{"compound": "p(2×2) asymmetric-dimer reconstruction of clean Si(100)", "system": "surface Si atom (bonded to 3 Si, and to Cl of the adsorbate; 0.3 Å below the adsorbate-free surface's top heavy atom) beside reacted SiCl4 (split into Cl3Si (on Si) and Cl (on Si)), coverage 0.85 per nm²", "method": "r²SCAN on r²SCAN+rVV10 geometries", "remark": "other products may be lower", "Bader charge of Si (ground state) [e]": 0.69, "Bader charge of Si (with the core hole, counting its charge) [e]": -0.50}
{"compound": "α-cristobalite SiO2(101) with 4.9 Si-CH3 per nm²", "system": "surface Si atom (bonded to 3 O, and to C of the adsorbate; 2.2 Å below the adsorbate-free surface's top heavy atom) beside reacted hexafluorobutadiene (turned into C5H3F6 (with CH3 from the slab, on Si)), coverage 0.61 per nm²", "method": "r²SCAN on r²SCAN+rVV10 geometries", "remark": "other products may be lower", "Bader charge of Si (ground state) [e]": 3.13, "Bader charge of Si (with the core hole, counting its charge) [e]": 3.01}